Simulation summary

compound, space group, case, functional, remark, low-frequency dielectric constant, measured
TiCdTeO6, P312, -, GGA-PBEsol, -, 17.6, -
HfCdN2, I-42d, -, GGA-PBEsol, -, 11.9, -
K2RbSc3S6, Cm, -, r²SCAN, -, 13.1, -
VTlK2Se4, I-42m, 1 GPa, GGA-PBEsol, doubtful, 14.4, -
TaAgCs2Se4, Fddd, -, GGA-PBEsol, -, 7.5, -
lanthanum vanadate (LaVO4), P4/nbm, 1.5 GPa, GGA-PBEsol, -, 16.7, -
HfSrF6, Fm-3m, initially in the Fm-3m phase, r²SCAN, -, 4.9, -
RbLi2InBr5Cl, P1, at 1 GPa, r²SCAN, -, 6.6, -
TlHSnF6, P1, -, GGA-PBEsol, -, 9.9, -
AuCaBaAs, F-43m, -, GGA-PBEsol, doubtful, 44.7, -
ordered Al2Se2.5S0.5, P1, -, GGA-PBEsol, -, 10.1, -
ordered Ba0.5Ca0.5S, P63/mmc, -, N12, -, 12.4, -
RbBe2BO3F2, R32, -, r2SCAN+D3(BJ), -, 4.7, -
rhombohedral BiAlO3, R3c, +0.8% biaxial strain in the (11-20) plane, GGA-PBEsol, -, 51.0, "unstrained BiAlO3 (rhombohedral, R3c): static permittivity = 94.2 (ceramic, 298 K)"
CaCsP, P4/nmm, 8 GPa, GGA-PBEsol, doubtful, 10.6, -
Cd2Cs2OSe2, C2/m, -, r2SCAN+D3(BJ), -, 10.6, -
lead titanate (PbTiO3), P21/m, "(100) biaxial strain, ε = +1.5%", r²SCAN, -, 26.8, "unstrained PbTiO3 (perovskite, P4mm): static permittivity = 200 (approximate value)"
ordered MgS0.6Se0.2Te0.2, Imm2, under +2.25% shear between [100] and [010], GGA-PBEsol, -, 7.3, -
Ca2MgF6, P-31m, -3% [0001] uniaxial strain, r²SCAN, -, 7.0, -
ZnK2Cs2P2, R-3m, "(11-20) biaxial strain, ε = -0.75%", r²SCAN, -, 8.8, -
HfTiGe2O8, I-4, at 2 GPa, r²SCAN, -, 22.3, -
NaBC, P63/mmc, -, r2SCAN+D3(BJ)-ATM, -, 10.6, -
Ca3BeO4, I-42m, -, GGA-PBEsol, -, 13.9, -
CuYBaSe3, Cmcm, "(001) biaxial strain, ε = -1%", GGA-PBEsol, doubtful, 15.8, -